Calculated properties

[MACE-MPA-0 (machine-learned potential)] Ba2CaTa3O9 in No. 123: shear modulus (Hill average) = 63.98 GPa, Young's modulus (Hill average) = 170.5 GPa, elastic constant C11 = 318.5 GPa, elastic constant C12 = 99.67 GPa, elastic constant C13 = 93.02 GPa, elastic constant C33 = 321.5 GPa